compound  case  functional  remark  out-of-plane IR intensity per cell [km/mol]
(101)-oriented alpha-cristobalite SiO2 with 4.9 Q3 Si-OH surface sites per nm²  band of the bend of OH bonded to Si (mixed with the motion of the slab's own bonds; Si-O stretch of OH bonded to Si; 2 modes per cell) at the reacting site before the step O-HfCl3* + H2O2 → O-HfCl2(OOH)* + HCl (earlier: HfCl4 binds at O-H and loses Cl as HCl), 1.6 nm² per periodic cell  PBEsol  not checked against measurements; less sure, as it couples to atoms that were held  120